Computed values

r2SCAN run on a-InGaZnO4 (cooling rate 270 K/ps), In atom (bonded to 6 O; 3.28 Å from the defect) at interstitial H (charge +1; as a hydroxyl; nearest metals Ga at 2.4 Å, In at 2.6 Å, In at 2.8 Å, Zn at 2.9 Å and Ga at 3.1 Å) (remark: such values missed their lab check, which had only other elements; a learned potential made the glass) finished: indium-115 quadrupolar coupling C_Q = 159 MHz, electric field gradient asymmetry parameter = 0.41